First-principles data

clean (100) surface of TiN, I atom (bonded to Ti of the surface; one of 2 alike) of intact adsorbed SiH2I2, adsorbed at a surface density of 0.86 × 10¹⁴ per cm² by PBEsol ΔSCF on r²SCAN+rVV10 geometries (remark: its lab check passed, but had no case like this; partly dissociated, with a bond stretched by over 18%) → I 3d5/2 XPS peak position on a Fermi-referenced binding-energy scale calibrated with one measured line 619.38 eV
bare Ir(111) surface, I atom (in HfI3; bonded to Hf, and to Ir of the surface; one of 3 alike) of reacted HfI4 (split into HfI3 (on Ir) and I (on Ir)), adsorbed at a surface density of 0.98 × 10¹⁴ per cm² by RPBE ΔSCF on r²SCAN+rVV10 geometries (remark: its lab check passed, but had no case like this; other products may be lower) → I 3d5/2 XPS peak position on a Fermi-referenced binding-energy scale calibrated with one measured line 619.47 eV
non-crystalline InGaZnO4 carrying 6.9 OH per nm² of surface, I atom (bonded to Si; accepting 2 H bonds from O) of intact adsorbed SiH2I2, adsorbed at a surface density of 0.86 × 10¹⁴ per cm² by r²SCAN ΔSCF on r²SCAN+rVV10 geometries (remark: its lab check passed, but had no case like this; one small patch, and a learned potential made the glass; the surface is metastable, as it has a lower form; at best metastable, as a reacted form is lower) → BE(I 3d5/2) relative to E_vac of the surface prior to adsorption (single-line experimental calibration) 624.12 eV
non-crystalline SiO2 carrying 4.1 OH per nm² of surface, I atom (in H2ISi; bonded to Si; accepting an H bond from O) of the adsorbed product of the step O-H* + SiH2I2 → O-SiH2I* + HI, adsorbed at a surface density of 0.69 × 10¹⁴ per cm² by PBEsol ΔSCF on r²SCAN+rVV10 geometries (remark: its lab check passed, but had no case like this; one small patch, and a learned potential made the glass; the surface is metastable, as it has a lower form; the product may have lower forms) → BE(I 3d5/2) relative to E_vac of the surface prior to adsorption (single-line experimental calibration) 626.32 eV